Calculated properties

formula	space group	system	method	result
tetragonal SrSnTa2O7	I-4m2, #119	119Sn nuclear gamma resonance (NGR) spectrum	r²SCAN	chemical isomer shift of tin relative to SnO2 or CaSnO3 4.18 mm/s; tin quadrupole splitting Δ -0.24 mm/s; zz component of the Sn electric-field-gradient tensor in its principal axis system 2.87 ×10²¹ V/m²; η_Q(Sn) 0.00
triclinic MgSnP2O7	P-1, #2	119Sn nuclear gamma resonance (NGR) spectrum	r²SCAN	chemical isomer shift of tin relative to SnO2 or CaSnO3 3.76 mm/s; tin quadrupole splitting Δ 2.02 mm/s; zz component of the Sn electric-field-gradient tensor in its principal axis system -21.9 ×10²¹ V/m²; η_Q(Sn) 0.85
NaSn2VBr8	P2/m	119Sn Mössbauer spectrum	r²SCAN+rVV10	chemical isomer shift of tin relative to SnO2 or CaSnO3 4.05 mm/s; tin quadrupole splitting Δ 0.33 mm/s; zz component of the Sn electric-field-gradient tensor in its principal axis system -3.91 ×10²¹ V/m²; η_Q(Sn) 0.27
tetragonal Sc2Cu2Sn	P4/mbm, #127	119Sn nuclear gamma resonance (NGR) spectrum	r²SCAN	chemical isomer shift of tin relative to SnO2 or CaSnO3 1.66 mm/s; tin quadrupole splitting Δ -0.86 mm/s; zz component of the Sn electric-field-gradient tensor in its principal axis system 10.4 ×10²¹ V/m²; η_Q(Sn) 0.00
rhombohedral SnS2	R-3m, #166	119Sn nuclear gamma resonance (NGR) spectrum	r²SCAN+rVV10	chemical isomer shift of tin relative to SnO2 or CaSnO3 1.07 mm/s; tin quadrupole splitting Δ -0.07 mm/s; zz component of the Sn electric-field-gradient tensor in its principal axis system 0.83 ×10²¹ V/m²; η_Q(Sn) 0.00
ScInSn2	P4/mmm	119Sn Mössbauer spectrum	r²SCAN	chemical isomer shift of tin relative to SnO2 or CaSnO3 2.28 mm/s; tin quadrupole splitting Δ -0.96 mm/s; zz component of the Sn electric-field-gradient tensor in its principal axis system 11.5 ×10²¹ V/m²; η_Q(Sn) 0.00
cubic K4Pa3SnO12	Im-3m, #229	119Sn nuclear gamma resonance (NGR) spectrum	r²SCAN	chemical isomer shift of tin relative to SnO2 or CaSnO3 0.18 mm/s; tin quadrupole splitting Δ 0.00 mm/s
hexagonal Pd6SnSb2	P-62m, #189	119Sn nuclear gamma resonance (NGR) spectrum	r²SCAN	chemical isomer shift of tin relative to SnO2 or CaSnO3 1.61 mm/s; tin quadrupole splitting Δ -0.99 mm/s; zz component of the Sn electric-field-gradient tensor in its principal axis system 12.0 ×10²¹ V/m²; η_Q(Sn) 0.00
tetragonal CaAg2Sn2	I4/mmm, #139	119Sn nuclear gamma resonance (NGR) spectrum	r²SCAN	chemical isomer shift of tin relative to SnO2 or CaSnO3 1.88 mm/s; tin quadrupole splitting Δ -0.34 mm/s; zz component of the Sn electric-field-gradient tensor in its principal axis system 4.10 ×10²¹ V/m²; η_Q(Sn) 0.00
tetragonal Pd6AuSn	P4/mmm, #123	119Sn nuclear gamma resonance (NGR) spectrum	r²SCAN	chemical isomer shift of tin relative to SnO2 or CaSnO3 1.46 mm/s; tin quadrupole splitting Δ 0.27 mm/s; zz component of the Sn electric-field-gradient tensor in its principal axis system -3.21 ×10²¹ V/m²; η_Q(Sn) 0.00
orthorhombic ordered Cu2Sn0.5Ge0.5	Cmcm, #63	119Sn nuclear gamma resonance (NGR) spectrum	r²SCAN	chemical isomer shift of tin relative to SnO2 or CaSnO3 2.01 mm/s; tin quadrupole splitting Δ 1.23 mm/s; zz component of the Sn electric-field-gradient tensor in its principal axis system -14.8 ×10²¹ V/m²; η_Q(Sn) 0.12
triclinic NaPuSn2Cl8	P-1, #2	119Sn nuclear gamma resonance (NGR) spectrum	r²SCAN	chemical isomer shift of tin relative to SnO2 or CaSnO3 4.13 mm/s; tin quadrupole splitting Δ 0.89 mm/s; zz component of the Sn electric-field-gradient tensor in its principal axis system -10.7 ×10²¹ V/m²; η_Q(Sn) 0.14
tetragonal La2Zn2Sn	P4/mbm, #127	119Sn nuclear gamma resonance (NGR) spectrum	r²SCAN	chemical isomer shift of tin relative to SnO2 or CaSnO3 1.78 mm/s; tin quadrupole splitting Δ 0.87 mm/s; zz component of the Sn electric-field-gradient tensor in its principal axis system -10.5 ×10²¹ V/m²; η_Q(Sn) 0.00
hexagonal Ti4SnSbN2	P-6m2, #187	119Sn nuclear gamma resonance (NGR) spectrum	r²SCAN	chemical isomer shift of tin relative to SnO2 or CaSnO3 2.05 mm/s; tin quadrupole splitting Δ 2.37 mm/s; zz component of the Sn electric-field-gradient tensor in its principal axis system -28.6 ×10²¹ V/m²; η_Q(Sn) 0.00
tetragonal BaAuInSn2	I4mm, #107	119Sn nuclear gamma resonance (NGR) spectrum	r²SCAN	chemical isomer shift of tin relative to SnO2 or CaSnO3 2.31 mm/s; tin quadrupole splitting Δ 1.16 mm/s; zz component of the Sn electric-field-gradient tensor in its principal axis system -13.8 ×10²¹ V/m²; η_Q(Sn) 0.32
hexagonal Hf5CoSn3	P63/mcm, #193	119Sn nuclear gamma resonance (NGR) spectrum	r²SCAN	chemical isomer shift of tin relative to SnO2 or CaSnO3 1.64 mm/s; tin quadrupole splitting Δ 1.01 mm/s; zz component of the Sn electric-field-gradient tensor in its principal axis system -10.9 ×10²¹ V/m²; η_Q(Sn) 0.85
trigonal LaCrSnO6	P-31c, #163	119Sn nuclear gamma resonance (NGR) spectrum	r²SCAN	chemical isomer shift of tin relative to SnO2 or CaSnO3 0.19 mm/s; tin quadrupole splitting Δ -0.31 mm/s; zz component of the Sn electric-field-gradient tensor in its principal axis system 3.80 ×10²¹ V/m²; η_Q(Sn) 0.00
tetragonal Y2Pd5Sn2	P4/mmm, #123	119Sn nuclear gamma resonance (NGR) spectrum	r²SCAN	chemical isomer shift of tin relative to SnO2 or CaSnO3 1.57 mm/s; tin quadrupole splitting Δ -0.81 mm/s; zz component of the Sn electric-field-gradient tensor in its principal axis system 9.73 ×10²¹ V/m²; η_Q(Sn) 0.00
trigonal KTlSnBr6	P-31c, #163	119Sn nuclear gamma resonance (NGR) spectrum	r²SCAN+rVV10	chemical isomer shift of tin relative to SnO2 or CaSnO3 1.08 mm/s; tin quadrupole splitting Δ 0.00 mm/s; zz component of the Sn electric-field-gradient tensor in its principal axis system 0.044 ×10²¹ V/m²; η_Q(Sn) 0.00
Ba3CoSn2O9	P-3m1	119Sn Mössbauer spectrum	r²SCAN	chemical isomer shift of tin relative to SnO2 or CaSnO3 0.13 mm/s; tin quadrupole splitting Δ 0.05 mm/s; zz component of the Sn electric-field-gradient tensor in its principal axis system -0.52 ×10²¹ V/m²; η_Q(Sn) 0.80
cubic LuPd2Sn	Fm-3m, #225	119Sn nuclear gamma resonance (NGR) spectrum	r²SCAN	chemical isomer shift of tin relative to SnO2 or CaSnO3 1.49 mm/s; tin quadrupole splitting Δ 0.00 mm/s
trigonal Rb3Ca2SnCl9	P-3m1, #164	119Sn nuclear gamma resonance (NGR) spectrum	r²SCAN+rVV10	chemical isomer shift of tin relative to SnO2 or CaSnO3 4.44 mm/s; tin quadrupole splitting Δ 0.02 mm/s; zz component of the Sn electric-field-gradient tensor in its principal axis system -0.199 ×10²¹ V/m²; η_Q(Sn) 0.00
MgHgSnS4	Imma	119Sn Mössbauer spectrum	r²SCAN	chemical isomer shift of tin relative to SnO2 or CaSnO3 1.15 mm/s; tin quadrupole splitting Δ 0.60 mm/s; zz component of the Sn electric-field-gradient tensor in its principal axis system -6.98 ×10²¹ V/m²; η_Q(Sn) 0.43
tetragonal TaRh6Sn	P4/mmm, #123	119Sn nuclear gamma resonance (NGR) spectrum	r²SCAN	chemical isomer shift of tin relative to SnO2 or CaSnO3 1.51 mm/s; tin quadrupole splitting Δ -0.24 mm/s; zz component of the Sn electric-field-gradient tensor in its principal axis system 2.88 ×10²¹ V/m²; η_Q(Sn) 0.00
trigonal La2MgAu4Sn	P-3m1, #164	119Sn nuclear gamma resonance (NGR) spectrum	r²SCAN	chemical isomer shift of tin relative to SnO2 or CaSnO3 1.92 mm/s; tin quadrupole splitting Δ 0.72 mm/s; zz component of the Sn electric-field-gradient tensor in its principal axis system -8.69 ×10²¹ V/m²; η_Q(Sn) 0.00
Mg3In4Sn	C2/m	119Sn Mössbauer spectrum	r²SCAN	chemical isomer shift of tin relative to SnO2 or CaSnO3 2.49 mm/s; tin quadrupole splitting Δ 1.68 mm/s; zz component of the Sn electric-field-gradient tensor in its principal axis system -18.3 ×10²¹ V/m²; η_Q(Sn) 0.84
hexagonal PrZnSn	P63/mmc, #194	119Sn nuclear gamma resonance (NGR) spectrum	r²SCAN	chemical isomer shift of tin relative to SnO2 or CaSnO3 1.73 mm/s; tin quadrupole splitting Δ 0.44 mm/s; zz component of the Sn electric-field-gradient tensor in its principal axis system -5.29 ×10²¹ V/m²; η_Q(Sn) 0.00
tetragonal Pd9AuSn2	P4/mmm, #123	119Sn nuclear gamma resonance (NGR) spectrum	r²SCAN	chemical isomer shift of tin relative to SnO2 or CaSnO3 1.57 mm/s; tin quadrupole splitting Δ 0.16 mm/s; zz component of the Sn electric-field-gradient tensor in its principal axis system -1.91 ×10²¹ V/m²; η_Q(Sn) 0.00
rhombohedral RbSnSb	R3m, #160	119Sn nuclear gamma resonance (NGR) spectrum	r²SCAN+rVV10	chemical isomer shift of tin relative to SnO2 or CaSnO3 2.39 mm/s; tin quadrupole splitting Δ 1.28 mm/s; zz component of the Sn electric-field-gradient tensor in its principal axis system -15.5 ×10²¹ V/m²; η_Q(Sn) 0.00
rhombohedral LiTiSn(PO4)3	R3c, #161	119Sn nuclear gamma resonance (NGR) spectrum	r²SCAN	chemical isomer shift of tin relative to SnO2 or CaSnO3 -0.36 mm/s; tin quadrupole splitting Δ -0.09 mm/s; zz component of the Sn electric-field-gradient tensor in its principal axis system 1.11 ×10²¹ V/m²; η_Q(Sn) 0.00
tetragonal Zr2Ni9Sn	P4/mmm, #123	119Sn nuclear gamma resonance (NGR) spectrum	r²SCAN	chemical isomer shift of tin relative to SnO2 or CaSnO3 1.37 mm/s; tin quadrupole splitting Δ -0.07 mm/s; zz component of the Sn electric-field-gradient tensor in its principal axis system 0.82 ×10²¹ V/m²; η_Q(Sn) 0.00
monoclinic PdAu2Sn2	C2/c, #15	119Sn nuclear gamma resonance (NGR) spectrum	r²SCAN	chemical isomer shift of tin relative to SnO2 or CaSnO3 2.39 mm/s; tin quadrupole splitting Δ -0.75 mm/s; zz component of the Sn electric-field-gradient tensor in its principal axis system 8.58 ×10²¹ V/m²; η_Q(Sn) 0.55